Computed values

compound; space group; case; theory; remark; result
hexagonal Mo3N; #187; -; r2SCAN+SOC; -; calculated Eg 0.00 eV
Al5N2P3; R3m; -; LDA; doubtful: it includes the strain energy of another functional's geometry; ΔHf -0.72 eV per atom
tetragonal MoRu2Co; #123; -; TM; -; ΔHf 0.02 eV per atom
hexagonal BaNiCu; #187; -; LDA; -; "DOS near EF (about ±0.2 eV) 0.633 states/eV per atom; average Fermi velocity 3.825 10⁵ m/s"
CsLiGeF6; P312; +1.5% biaxial strain in the (0001) plane; HSE06; -; "a 5.308 angstrom; lattice parameter c 6.452 angstrom; ρ_calc 3.444 g/cm³; mean nearest-neighbour (NN) spacing 1.972 angstrom; shortest F–X distance (X in the first shell) 1.808 angstrom; d_max from F to its first coordination shell 1.808 angstrom"
tetragonal Sc2MnAuC; #123; at 4 GPa; HSE06; not the ground state; "DOS near EF (about ±0.2 eV) 0.293 states/eV per atom; spin polarization ratio near the Fermi energy 23.03 %; maximum local spin moment 3.598 Bohr magnetons"
tetragonal YInGa2N4; #82; -; r²SCAN; -; "lowest zone-centre optic mode frequency (negative when imaginary) 154.3 cm-1; average high-frequency dielectric constant 6.360; n_avg (long-wavelength limit, mean over directions) 2.522"
monoclinic HfVSi2O7; #5; -; r²SCAN; -; average volume per atom 11.6 Å³/atom